## C10H20O2Si in P-1
r2SCAN+rVV10 results
bulk modulus K: 13 GPa

## InPt3B in R-3m
r²SCAN results
bulk modulus K: 141 GPa

## V5CaO7 in P21/m
r2SCAN+U results
bulk modulus K: 181 GPa

## RhYF7 in P21/c
r²SCAN results
bulk modulus K: 55 GPa

## CdCu2Nd2 in P4/mbm
r²SCAN results
bulk modulus K: 66 GPa

## AgMgPt2O6 in Cmmm
r²SCAN results
bulk modulus K: 185 GPa

## YMg5Ni in Cmcm
r²SCAN results
bulk modulus K: 50 GPa

## AuNi5Te8 in F-43m
r²SCAN results
bulk modulus K: 79 GPa

## Ru5Sc6Si in Cmmm
r²SCAN results
bulk modulus K: 144 GPa

## BiPd2Ca5 in I4/mcm
r²SCAN results
bulk modulus K: 38 GPa

## SrSbO2Te in Cmcm
r²SCAN results
bulk modulus K: 44 GPa

## Pt3Rh in I4/mmm
r²SCAN results
bulk modulus K: 253 GPa

## Hf3Zr2Al in Cmmm
r²SCAN results
bulk modulus K: 104 GPa

## Na4Ge2Te5 in P-1
r2SCAN+rVV10 results
bulk modulus K: 20 GPa

## ZnPdTeO6 in P-31c
r²SCAN results
bulk modulus K: 148 GPa

## AlGaIr2Fe2Hf2 in P-4m2
r²SCAN results
bulk modulus K: 216 GPa

## Cu8Ni4Ca in I4/mmm
r²SCAN results
bulk modulus K: 141 GPa

## V4GaPN2 in P-6m2
r²SCAN results
bulk modulus K: 187 GPa

## UCsP3O11 in P21/c
r²SCAN results
bulk modulus K: 41 GPa

## TiZr3C2Se2 in P3m1
r²SCAN results
bulk modulus K: 161 GPa

## ZnAg2Ca3 in Cmmm
r²SCAN results
bulk modulus K: 39 GPa

## SrPd2Sn2 in C2/m
r²SCAN results
bulk modulus K: 70 GPa

## AuPtHf in P4/nmm
r²SCAN results
bulk modulus K: 187 GPa

## Nd3Te4 in I-43d
r2SCAN+rVV10 results
bulk modulus K: 63 GPa